DFT results

tetragonal P4mm BaTiO$_3$(001) ferroelectric capacitor with Rh(001) electrodes under short-circuit boundary conditions, 16 cation planes thick, ending in TiO2 below and BaO above, fcc Rh strained to fit the film, abrupt single-domain model, polarized toward the top interface, at the interface that the polarization points toward
functional: r²SCAN+rVV10
remark: not checked against measurements
interfacial Ba–Rh contact density (Ba in the film, Rh in the electrode): 31.8 per nm²
d$_{min}$(Ba_film–Rh_electrode): 3.15 Å
⟨d⟩ of Ba(film)–Rh(electrode) contacts: 3.96 Å